DFT results

* TaWSSe3 (space group P3m1, #156): PBE+D3(BJ) lattice parameter a 3.323 Å, cell parameter along the c axis 12.52 Å
* PdNiTe4 (space group C2/m): GGA-PBE cell volume per atom 24.1 Å3/atom
* NiCuAl2 (space group P4/mmm), (110) surface, 4.1 Å film: LDA (remark: doubtful) electronic DOS in a window of about ±0.2 eV centered on the Fermi energy 0.356 states/eV per atom
* L10 MgIn, (110) slab, 4.6 Å thick film: GGA-PBEsol surface formation energy 0.69 J/m2
* LiAl5O8 (space group Pmna, #53): rigid-ion Morse (force field) cell volume per atom 8.6 Å3/atom
* TaS2 (space group R-3m), sheet, 5 layers: GGA-PBE electronic DOS in a window of about ±0.2 eV centered on the Fermi energy 0.474 states/eV per atom
* Ni2B (space group I4/mcm): GGA-PBEsol lattice parameter a 4.920 Å, cell parameter along the c axis 4.208 Å [lab value: a = 4.99, c = 4.244 Å (CuAl2 type)]
* zinc blende SiC, In_Si center, 1/27 substitution: GGA-PBE (remark: doubtful: the moment doesn't fit the electron count, so bands are partly filled on this k-mesh) total spin moment per cell 0.777 μ_B, maximum spin magnetic moment on a single atom 0.059 μ_B
* NaBiAsBr (space group R3m, #160), freestanding sheet, 1L nanosheet: PBE+D3(BJ) (remark: doubtful) ionization energy 4.14 eV
* NbWS4 (space group Pm, #6), freestanding sheet, 1L nanosheet: GGA-PBEsol electronic DOS in a window of about ±0.2 eV centered on the Fermi energy 0.481 states/eV per atom
* PbSnTe2 (space group P4/mmm), (110) surface, 9.7 Å film: PW91 ionization energy 4.31 eV
* Na3AuO (space group Pm-3m): r²SCAN effective mass of electrons 0.27 m_e
* BeZnSTe (space group Cm, #8), (010) slab, 9.7 Å thick film: HSE06@PBE calculated min. direct gap 2.931 eV
* TlBiS2 (space group R-3m, #166), neutral Bi_Tl center, 28-atom supercell, elemental reference states: MACE-MPA-0 (machine-learned potential) ΔEf 1.01 eV
* La2TaSbO8 (space group Cm, #8): GGA-PBE (remark: doubtful) direction-averaged hole mass mh (harmonic mean) 2.297 m_e
* TiWCS (space group P-6m2), Ta substituting for W, 1 in 8: PET-OMAD-S (machine-learned potential) energy of substitution -1.54 eV